Calculations on Zr2N2Te (P63/mmc) (-1% biaxial strain in the (0001) plane) with HSE yield an atomic volume of 16.3 Å³ per atom.